LAK with a full core hole on r2SCAN geometries predicts that an O atom (neighbours In at 2.06 Å (which has 5 O), In at 2.07 Å (5 O), In at 2.08 Å (6 O); 2.41 Å from the defect) at an O vacancy (charge +2; the missing O was bonded to 4 In; nearest metals In at 2.4 Å, In at 2.4 Å, In at 2.6 Å, In at 2.7 Å and Ga at 3.3 Å) in amorphous In-Ga-Zn oxide (In:Ga:Zn = 3:2:1) (1 eV broadening, energy scale calibrated to ZnO's measured peak) (remark: such values missed their lab check; a learned potential made the glass; includes a lasting rearrangement of the glass) has an O K-edge onset energy (σ = 0.25 Mb) of 531.42 eV, an O K-edge absorption centroid position in the 528–548 eV window of 538.10 eV, an O K-edge XAS peak position (1st of 3 peaks) of 533.4 eV, an O K-edge XAS peak position (peak 2 of 3) of 538.6 eV and a photon energy at the 3rd of 3 O K-edge absorption maxima of 543.4 eV. r2SCAN meta-GGA gives a Ga atom (bonded to 4 O at 1.81 to 1.85 Å) in amorphous 1:1:4 indium-gallium-zinc oxide (pristine structure from quench run 6) (remark: such values missed their lab check; a learned potential made the glass) a gallium-71 quadrupolar coupling C_Q of 14.7 MHz and an EFG asymmetry parameter η of 0.27. PBE0-D3(BJ)//ωB97X-D3(BJ) gives the gas-phase ion-pair formation e⁻ + SbH2(OtBu) → SbH2⁻ + OtBu⁺ (rearranged) + e⁻ (remark: not checked against measurements) a thermochemical reaction threshold ΔE(0 K) of 7.19 eV. DFT (PBEsol) gives Mg randomly substituted for Al in nickel monoaluminide (space group Pm-3m) (24% of Al sites, equivalent to 11.8 per 100 total lattice sites) a r.m.s. atomic displacement √⟨u²⟩ relative to the lattice sites of 0.07 Å and a largest principal strain against the perfect crystal at equal volume, in any cell, uncertain by up to 2 points of 0.3 %. PBE0-D3(BJ)/SMD//B3LYP-D4 gives the oxidation by aqueous H2O2 of the Si–Si bond in silicon modeled as a Si(OH)3–SiH2OH cluster (with 3 more explicit water molecules and 1 mol dm⁻³ etchant, oxidation in more than one step, not the most favourable route found) (remark: this method missed its lab check) a Gibbs energy of activation at 25 °C taken as the largest increase from the reactants or any preceding minimum of 82.6 kJ/mol. r2SCAN ΔSCF on r2SCAN+rVV10 geometries gives an O atom (in C4H12NO3Si; bonded to O and C; accepting an H bond from O) of the adsorbed product of the step O-SiH2(NEt2)* + O3 → O-SiH2(NEtCHMe-OOOH)* (earlier: SiH2(NEt2)2 binds at O-H and loses NEt2 as HNEt2) on α-cristobalite SiO2(101) with 4.9 single silanols per nm² (coverage 0.61 per nm²) (remark: not checked against measurements; the product may have lower forms; less sure, as electrons probably drifted into a level that the hole pulls down) a ΔBE(O 1s) vs. O bonded to O in O3(g) of -2.71 eV and a final-state contribution to the O 1s core-level shift relative to O bonded to O in gas-phase O3 of -1.98 eV. r2SCAN meta-GGA gives oxygen vacancy in amorphous indium–gallium–tin oxide (In:Ga:Sn atomic ratio 1:1:1) (mean across sites, EF at CBM, reservoir ½O2) (remark: a learned potential made the glass; not checked against measurements) an E_form, charge state +2 of 2.17 eV. ωB97M-V//ωB97X-D3(BJ) gives the gas-phase ligand exchange Ti(N(CH3)2)2Cl2 + Si2H6 → TiH(N(CH3)2)2Cl + SiH3SiH2Cl (remark: not checked against measurements) an enthalpy of activation at 298 K (singlet pathway, from separated reactants) of 117.5 kJ/mol.